Calculated properties

a tetragonal CuIn$_2$PSe$_2$(100) slab [#119] (4.1 Å film) was studied in DFT-HSE06, where its CBM depth below vacuum equals 3.96 eV.
A neutral missing Co atom (next to 4 Ga and 4 Zn) in tetragonal Co$_4$ZnGa$_3$ [#123] (32-atom cell, from the pure elements) was studied in DFT-PBEsol, where its ΔE$_f$ equals 0.47 eV.
A substitutional Na impurity at the Mg site (site 1 of 2) in rhombohedral CsMgH$_3$ [#166] (8.33% Na) was studied in PBEsol+D3(BJ) (remark: doubtful), where its total spin magnetic moment of the cell equals 0.344 Bohr magnetons and its maximum spin magnetic moment on a single atom equals 0.029 Bohr magnetons.
Within DFT-PBEsol, a monoclinic Ti$_2$Nb$_2$In(110) slab [#12] (12.7 Å film) is found to have a vacuum work function of 3.72 eV.
Within DFT-r2SCAN, a substitutional B impurity at the C site (next to 6 Ta) in monoclinic Zr$_2$Ta$_2$MoC$_5$ [#8] (1 in 15) is found to have an energy of substitution of 0.04 eV.
VSe2N3Cl2 [P-1] was studied in DFT-r2SCAN (remark: doubtful: it includes the strain energy of another functional's geometry), where its ΔE$_f$ equals -0.20 eV atom⁻¹.
The (10-10) surface of NbCu2 [P63/mmc] (4.2 Å film) was studied in PBEsol+DMFT, where its highest long-lived on-site d-electron moment in the paramagnetic (PM) phase equals 0.275 Bohr magnetons, its max. instantaneous d moment equals 1.807 Bohr magnetons and its effective mass enhancement equals 1.159.
Within rev-vdW-DF2, an orthorhombic VW$_4$Si$_{10}$(010) slab [#69] (7.8 Å film) is found to have a vacuum work function of 4.58 eV.
A neutral Mg-on-Sc antisite in MgSc2InN [P4/mmm] (30-atom cell) was studied in DFT-HSE06, where its average DOS within approximately ±0.4 eV of the Fermi level equals 0.179 states/eV per atom.
Within DFT-PBEsol, orthorhombic Hf$_2$ZrTiN$_2$ [#38] is found to have a ΔE$_f$ of -1.36 eV atom⁻¹.
Within DFT-PBEsol, tetragonal Cs$_2$AgCl$_7$ [#139] is found to have an incompressibility of 15 GPa.
Within HSE06+D3(BJ), a neutral missing Te atom (site 7 of 9) in triclinic BiIn$_2$Sb$_3$Te$_9$ [#1] (30-atom cell, from the pure elements) (remark: doubtful: it includes the strain energy of another functional's geometry) is found to have a ΔE$_f$ of 1.93 eV.